Simulation summary

With r2SCAN+rVV10, we obtain for Gd incorporated on the Zn sublattice in ZnTe a minimum Gd–Te interatomic distance in charge state +1 of 2.95 angstrom, a gadolinium displacement from the lattice site in the +1 charge state of 2.05 angstrom, a minimum Gd–Zn interatomic distance in charge state 0 of 2.82 angstrom, a gadolinium displacement from the lattice site in the 0 charge state of 2.32 angstrom, a minimum Gd–Zn interatomic distance in charge state -1 of 2.81 angstrom and a gadolinium displacement from the lattice site in the -1 charge state of 0.29 angstrom.
With r2SCAN+rVV10, we obtain for Gd incorporated on the Bi sublattice in rhombohedral Bi₂Te₃ a minimum Gd–Te interatomic distance in charge state 0 of 3.12 angstrom and a gadolinium displacement from the lattice site in the 0 charge state of 0.14 angstrom.